DFT results

Cu2InGaS4 [I-42m] by mBJ => calculated minimum direct energy gap 0.884 eV